Formula, System, Method, Remark, Result
α-cristobalite SiO2(101) slab with single (Q3) silanols at a coverage of 4.9 nm⁻², "N atom (bonded to 2 C and Mg; accepting an H bond from O; one of 4 alike) of intact adsorbed bis(N,N'-diisopropylacetamidinato)magnesium, surface concentration Γ = 0.61 nm⁻²", PBEsol ΔSCF on r2SCAN+rVV10 geometries, "not checked against measurements; at best metastable, as a reacted form is lower", core-level N 1s binding-energy shift (relative to N bonded to 2 C and Mg in gaseous Mg(iPr-amd)2) 0.43 eV
"bare, unpassivated amorphous InGaZnO4", "N atom (in C8H24N4Ta; bonded to 2 C and Ta; N-C 1.45 to 1.46 Å, N-Ta 2.00 Å; one of 2 alike) of the adsorbed product of the step Ta(NMe2)5 → Ta(NMe2)4* + NMe2*, surface concentration Γ = 0.86 nm⁻²", HSE06 ΔSCF on r2SCAN+rVV10 geometries, "not checked against measurements; one small patch, and a learned potential made the glass; the product may have lower forms", "N 1s core-level shift vs. N bonded to 2 C and Ta in gas-phase Ta(NMe2)5, averaged over 5 such atoms 1.09 eV"